First-principles data

Task: estimate the optB88-vdW result for Ti$_2$AgCuAl$_2$ (No. 187).
Answer: volume per atom 15.7 Å³/atom